We ran PBEsol ΔSCF on r2SCAN+rVV10 geometries on a C atom (in C7H5CoO2; bonded to O and Co) of reacted CoCp(CO)2 (inserted into a surface Si-O bond) on dehydrated a-SiO$_{2}$ surface carrying free OH groups (1.4 per nm²) alongside strained, exposed Si atoms (θ = 0.69 nm⁻²) (remark: not checked against measurements; one small patch, and a learned potential made the glass; the surface is metastable, as it has a lower form; other products may be lower; less sure, as electrons probably drifted into a level that the hole pulls down) and found that its core-level C 1s binding-energy shift (relative to C bonded to O and Co in gaseous CoCp(CO)2) is 0.39 eV.

When a C atom (bonded to 3 H and C; one of 2 alike) of intact adsorbed tricarbonyl(2,3-dimethylbutadiene)ruthenium on clean Mo(110) (θ = 0.89 nm⁻²) is calculated with PBEsol ΔSCF on r2SCAN+rVV10 geometries (remark: not checked against measurements; at best metastable, as a reacted form is lower; a charge-transfer final state, so the main line may lie higher), the core-level C 1s binding-energy shift (relative to C bonded to 3 H and C in gaseous Ru(dmbd)(CO)3, after adding the adsorbate-free surface's work function) is -1.12 eV.

We ran r2SCAN ΔSCF on r2SCAN+rVV10 geometries on a C atom (bonded to 3 F, and to Ru of the surface) of intact adsorbed CF3 on bare Ru(0001) (coverage 0.99 per nm²) (remark: not checked against measurements) and found that its core-level C 1s binding-energy shift (relative to C bonded to 4 H in gaseous CH4, after adding the adsorbate-free surface's work function) is 3.70 eV, its initial-state part of the C 1s shift (relative to C bonded to 4 H in gaseous CH4, after adding the adsorbate-free surface's work function) is 7.16 eV and its final-state (screening) part of the C 1s shift (relative to C bonded to 4 H in gaseous CH4, after adding the adsorbate-free surface's work function) is -3.46 eV.

We ran HSE06 ΔSCF on r2SCAN+rVV10 geometries on a C atom (bonded to 2 C and N) of intact adsorbed aniline on hydroxylated monoclinic HfO2(-111), with 2.3 terminal OH and 2.3 bridging OH per nm² (coverage 0.76 per nm²) (remark: not checked against measurements) and found that its core-level C 1s binding-energy shift (relative to C bonded to N and 2 C in gaseous aniline) is -0.23 eV.

We ran HSE06 ΔSCF on r2SCAN+rVV10 geometries on a C atom (bonded to 3 H and O) of intact adsorbed SiMe3(OMe) on Al$_{2}$O$_{3}$ (amorphous, 7.2 surface OH per nm²) (θ = 0.90 nm⁻²) (remark: not checked against measurements; one small patch, and a learned potential made the glass; the surface is metastable, as it has a lower form) and found that its core-level C 1s binding-energy shift (relative to C bonded to 3 H and O in gaseous SiMe3(OMe)) is 0.08 eV.